According to PBEsol, aluminum nitride (AlN) ((0001)-plane biaxial strain: -1.5%) has an electron effective mass m* of 0.31 m_0.